Simulation summary

Task: estimate the r2SCAN+rVV10 result for the etch step (*Ge)2(*GeBr)GeBr + Br(g) → Ge-Br-Ge, with the radical bridging the two atoms whose bond has parted (Br• breaking the Ge-Ge dimer bond) on Ge(100)-(2×1), with one Br on each dimer atom (1.28 nm² cell).
Answer: length of the new Ge-Br bond in the product 2.37 Å